Computed values

At the r2SCAN level, Sr<sub>4</sub>HfO<sub>6</sub> in R-3c shows a principal component of the electric field gradient at the hafnium site of -0.61 ×10²¹ V/m², a Hf quadrupolar asymmetry parameter η<sub>Q</sub> of 0.00, a magnitude of the Hf quadrupole coupling constant of 49.4 MHz, a maximum hafnium nuclear quadrupole resonance (NQR) frequency of 10.6 MHz, a principal component of the electric field gradient at the oxygen site of 1.12 ×10²¹ V/m² and an O quadrupolar asymmetry parameter η<sub>Q</sub> of 0.95.

According to r2SCAN, Cu2ZnO4 in I41/amd has a principal component of the electric field gradient at the copper site of -17.5 ×10²¹ V/m², a Cu quadrupolar asymmetry parameter η<sub>Q</sub> of 0.12, a magnitude of the Cu quadrupole coupling constant of 93.3 MHz, a maximum copper nuclear quadrupole resonance (NQR) frequency of 46.8 MHz, a principal component of the electric field gradient at the zinc site of -2.03 ×10²¹ V/m² and a Zn quadrupolar asymmetry parameter η<sub>Q</sub> of 0.00.

According to r2SCAN, Pd6Au2Bi in C2/m has a principal component of the electric field gradient at the bismuth site of -21.9 ×10²¹ V/m², a Bi quadrupolar asymmetry parameter η<sub>Q</sub> of 0.55, a magnitude of the Bi quadrupole coupling constant of 224 MHz and a maximum bismuth nuclear quadrupole resonance (NQR) frequency of 36.4 MHz.

At the r2SCAN level, YFeCo<sub>3</sub>B in P6/mmm shows a principal component of the electric field gradient at the boron site of -0.29 ×10²¹ V/m², a B quadrupolar asymmetry parameter η<sub>Q</sub> of 0.00, a magnitude of the B quadrupole coupling constant of 0.283 MHz and a maximum boron nuclear quadrupole resonance (NQR) frequency of 0.142 MHz.

According to r2SCAN, Hf6AlBi2 in P-62m has a principal component of the electric field gradient at the aluminum site of -2.68 ×10²¹ V/m², an Al quadrupolar asymmetry parameter η<sub>Q</sub> of 0.00, a magnitude of the Al quadrupole coupling constant of 9.51 MHz, a maximum aluminum nuclear quadrupole resonance (NQR) frequency of 2.85 MHz, a principal component of the electric field gradient at the bismuth site of 5.11 ×10²¹ V/m² and a Bi quadrupolar asymmetry parameter η<sub>Q</sub> of 0.00.

At the r2SCAN level, Ti<sub>3</sub>PdO in Cmcm shows a principal component of the electric field gradient at the oxygen site of -0.84 ×10²¹ V/m², an O quadrupolar asymmetry parameter η<sub>Q</sub> of 0.10, a magnitude of the O quadrupole coupling constant of 0.518 MHz and a maximum oxygen nuclear quadrupole resonance (NQR) frequency of 0.155 MHz.

At the r²SCAN+U level, Cs<sub>3</sub>Sr<sub>2</sub>UO<sub>6</sub> in C2/m shows a principal component of the electric field gradient at the strontium site of 8.98 ×10²¹ V/m², a Sr quadrupolar asymmetry parameter η<sub>Q</sub> of 0.07, a magnitude of the Sr quadrupole coupling constant of 66.2 MHz and a maximum strontium nuclear quadrupole resonance (NQR) frequency of 11.0 MHz.

At the r²SCAN+rVV10 level, Rb<sub>3</sub>CrNp<sub>3</sub>Se<sub>8</sub> in R-3m shows a principal component of the electric field gradient at the rubidium site of -6.11 ×10²¹ V/m², a Rb quadrupolar asymmetry parameter η<sub>Q</sub> of 0.21, a magnitude of the Rb quadrupole coupling constant of 19.7 MHz, a maximum rubidium nuclear quadrupole resonance (NQR) frequency of 9.93 MHz, a principal component of the electric field gradient at the chromium site of -0.97 ×10²¹ V/m² and a Cr quadrupolar asymmetry parameter η<sub>Q</sub> of 0.00.

According to r²SCAN+rVV10, C<sub>12</sub>H<sub>12</sub>N<sub>2</sub>O<sub>8</sub>U in P-1 has a principal component of the electric field gradient at the nitrogen site of -8.52 ×10²¹ V/m², a N quadrupolar asymmetry parameter η<sub>Q</sub> of 0.28, a magnitude of the N quadrupole coupling constant of 4.21 MHz, a maximum nitrogen nuclear quadrupole resonance (NQR) frequency of 3.45 MHz, a principal component of the electric field gradient at the uranium site of 97.0 ×10²¹ V/m² and a U quadrupolar asymmetry parameter η<sub>Q</sub> of 0.08.

At the r²SCAN+U level, CuAm2(SO4)2(TeO3)2 in P-1 shows a principal component of the electric field gradient at the copper site of -17.9 ×10²¹ V/m², a Cu quadrupolar asymmetry parameter η<sub>Q</sub> of 0.24, a magnitude of the Cu quadrupole coupling constant of 95.3 MHz, a maximum copper nuclear quadrupole resonance (NQR) frequency of 48.1 MHz, a principal component of the electric field gradient at the tellurium site of -48.2 ×10²¹ V/m² and a Te quadrupolar asymmetry parameter η<sub>Q</sub> of 0.16.

According to r²SCAN+U, Ba<sub>2</sub>Ac<sub>2</sub>Fe<sub>4</sub>O<sub>11</sub> in Cmmm has a principal component of the electric field gradient at the barium site of 6.69 ×10²¹ V/m², a Ba quadrupolar asymmetry parameter η<sub>Q</sub> of 0.87, a magnitude of the Ba quadrupole coupling constant of 38.2 MHz, a maximum barium nuclear quadrupole resonance (NQR) frequency of 21.3 MHz, a principal component of the electric field gradient at the actinium site of -13.5 ×10²¹ V/m² and an Ac quadrupolar asymmetry parameter η<sub>Q</sub> of 0.10.

At the r²SCAN+rVV10 level, Na<sub>4</sub>In<sub>3</sub>SbSe<sub>8</sub> in R-3m shows a principal component of the electric field gradient at the indium site of -0.71 ×10²¹ V/m², an In quadrupolar asymmetry parameter η<sub>Q</sub> of 0.53, a magnitude of the In quadrupole coupling constant of 13.2 MHz, a maximum indium nuclear quadrupole resonance (NQR) frequency of 2.15 MHz, a principal component of the electric field gradient at the antimony site of 1.04 ×10²¹ V/m² and a Sb quadrupolar asymmetry parameter η<sub>Q</sub> of 0.00.

According to r2SCAN, PdCrO<sub>4</sub> in Cmcm has a principal component of the electric field gradient at the chromium site of 1.07 ×10²¹ V/m², a Cr quadrupolar asymmetry parameter η<sub>Q</sub> of 0.72, a magnitude of the Cr quadrupole coupling constant of 3.89 MHz and a maximum chromium nuclear quadrupole resonance (NQR) frequency of 2.11 MHz.

At the r2SCAN level, YSc<sub>2</sub>Se<sub>4</sub> in Cmcm shows a principal component of the electric field gradient at the yttrium site of 7.83 ×10²¹ V/m², an Y quadrupolar asymmetry parameter η<sub>Q</sub> of 0.81, a principal component of the electric field gradient at the scandium site of 0.49 ×10²¹ V/m², a Sc quadrupolar asymmetry parameter η<sub>Q</sub> of 0.52, a magnitude of the Sc quadrupole coupling constant of 2.62 MHz and a maximum scandium nuclear quadrupole resonance (NQR) frequency of 0.546 MHz.

According to r2SCAN, Ca<sub>2</sub>IrCuGa in Imm2 has a principal component of the electric field gradient at the calcium site of -3.46 ×10²¹ V/m², a Ca quadrupolar asymmetry parameter η<sub>Q</sub> of 0.75, a magnitude of the Ca quadrupole coupling constant of 3.41 MHz, a maximum calcium nuclear quadrupole resonance (NQR) frequency of 0.688 MHz, a principal component of the electric field gradient at the copper site of -8.48 ×10²¹ V/m² and a Cu quadrupolar asymmetry parameter η<sub>Q</sub> of 0.55.

According to r2SCAN, SrIrTeO<sub>6</sub> in P312 has a principal component of the electric field gradient at the oxygen site of -11.8 ×10²¹ V/m², an O quadrupolar asymmetry parameter η<sub>Q</sub> of 0.76, a magnitude of the O quadrupole coupling constant of 7.29 MHz and a maximum oxygen nuclear quadrupole resonance (NQR) frequency of 2.01 MHz.

At the r2SCAN level, La3Rh4Si4 in I-43m shows a principal component of the electric field gradient at the lanthanum site of -34.0 ×10²¹ V/m², a La quadrupolar asymmetry parameter η<sub>Q</sub> of 0.00, a magnitude of the La quadrupole coupling constant of 169 MHz, a maximum lanthanum nuclear quadrupole resonance (NQR) frequency of 36.2 MHz, a principal component of the electric field gradient at the rhodium site of -0.97 ×10²¹ V/m² and a Rh quadrupolar asymmetry parameter η<sub>Q</sub> of 0.00.

At the r2SCAN level, MgV<sub>2</sub>Pt<sub>9</sub> in P4/mmm shows a principal component of the electric field gradient at the magnesium site of 0.26 ×10²¹ V/m², a Mg quadrupolar asymmetry parameter η<sub>Q</sub> of 0.00, a magnitude of the Mg quadrupole coupling constant of 1.24 MHz, a maximum magnesium nuclear quadrupole resonance (NQR) frequency of 0.371 MHz, a principal component of the electric field gradient at the vanadium site of -2.89 ×10²¹ V/m² and a V quadrupolar asymmetry parameter η<sub>Q</sub> of 0.00.

At the r2SCAN level, Zr<sub>3</sub>PtS in Cmcm shows a principal component of the electric field gradient at the sulfur site of 1.40 ×10²¹ V/m², a S quadrupolar asymmetry parameter η<sub>Q</sub> of 0.42, a magnitude of the S quadrupole coupling constant of 2.35 MHz and a maximum sulfur nuclear quadrupole resonance (NQR) frequency of 1.21 MHz.

According to r²SCAN+rVV10, C8H6CdClN3O3S in P2_1, monoclinic has a principal component of the electric field gradient at the cadmium site of 7.75 ×10²¹ V/m², a Cd quadrupolar asymmetry parameter η<sub>Q</sub> of 0.60, a principal component of the electric field gradient at the sulfur site of 1.45 ×10²¹ V/m², a S quadrupolar asymmetry parameter η<sub>Q</sub> of 0.51, a magnitude of the S quadrupole coupling constant of 2.44 MHz and a maximum sulfur nuclear quadrupole resonance (NQR) frequency of 1.27 MHz.

At the r2SCAN level, YAgSnS<sub>4</sub> in Imma shows a principal component of the electric field gradient at the silver site of 1.80 ×10²¹ V/m², an Ag quadrupolar asymmetry parameter η<sub>Q</sub> of 0.46, a principal component of the electric field gradient at the yttrium site of 4.70 ×10²¹ V/m², an Y quadrupolar asymmetry parameter η<sub>Q</sub> of 0.72, a principal component of the electric field gradient at the tin site of -4.28 ×10²¹ V/m² and a Sn quadrupolar asymmetry parameter η<sub>Q</sub> of 0.59.

According to r²SCAN+rVV10, Rb2NaOBr in P4/mmm has a principal component of the electric field gradient at the bromine site of -4.01 ×10²¹ V/m², a Br quadrupolar asymmetry parameter η<sub>Q</sub> of 0.00, a magnitude of the Br quadrupole coupling constant of 29.9 MHz and a maximum bromine nuclear quadrupole resonance (NQR) frequency of 15.0 MHz.

According to r2SCAN, Cs<sub>7</sub>O in P-6m2 has a principal component of the electric field gradient at the oxygen site of 0.77 ×10²¹ V/m², an O quadrupolar asymmetry parameter η<sub>Q</sub> of 0.83, a magnitude of the O quadrupole coupling constant of 0.478 MHz and a maximum oxygen nuclear quadrupole resonance (NQR) frequency of 0.130 MHz.

According to r2SCAN, Sr3Pd4Ga4 in I-43m has a principal component of the electric field gradient at the strontium site of -13.5 ×10²¹ V/m², a Sr quadrupolar asymmetry parameter η<sub>Q</sub> of 0.00, a magnitude of the Sr quadrupole coupling constant of 99.2 MHz, a maximum strontium nuclear quadrupole resonance (NQR) frequency of 16.5 MHz, a principal component of the electric field gradient at the palladium site of -1.43 ×10²¹ V/m² and a Pd quadrupolar asymmetry parameter η<sub>Q</sub> of 0.00.